Simulation summary

Task: estimate the DFT-r2SCAN result for Pt8ReO4(PO4)(SO4)6 (P2).
Answer: energy above competing phases 32 meV/atom

Task: estimate the r2SCAN+U result for CoWBO₆ (C2, monoclinic).
Answer: energy above competing phases 79 meV/atom

Task: estimate the r2SCAN+U result for Cr₂GeO₅ (P2₁/c, monoclinic).
Answer: energy above competing phases 1 meV/atom

Task: estimate the r2SCAN+rVV10 result for CuTiO₂(TeO₃) (P2₁/c, monoclinic).
Answer: energy above competing phases 39 meV/atom